Calculations on Fe in place of Ti paired with a vacancy of O at the 180° domain wall on (100) in tetragonal BaTiO3 (with a and b clamped to SrTiO3, charge +1, defect at (0.5, 0.5, 0.5) and (0, 0.5, 0.5) of the non-polar parent's cell, one defect per 65 Å² of wall) with r2SCAN+rVV10 yield a shortest bond of Fe (at its best place at the wall) of 1.85 Å, a Bader charge of Fe (at its best place at the wall) of 1.70 e, a magnetic moment of Fe (at its best place at the wall) of 3.92 μB, a shortest bond of Fe (in its preferred domain) of 1.85 Å, a Bader charge of Fe (in its preferred domain) of 1.70 e and a magnetic moment of Fe (in its preferred domain) of 3.92 μB.